{"formula": "clean Ru(0001)", "case": "bis(cyclopentadienyl)ruthenium adsorbed on a full inhibitor layer of acetylacetone (enol) (bound by Hacac → C5H7O2* + ½ H2; 2.5 per nm²), less one molecule per cell,, 1.57 nm² periodic slab model", "xc": "r2SCAN+rVV10", "shortest hydrogen–ruthenium distance, from the molecule to the surface [Å]": 2.36, "height of the precursor Ru atom above the topmost heavy atom of the undisturbed layer [Å]": 2.1, "net Bader charge of the adsorbed molecule [e]": 0.02}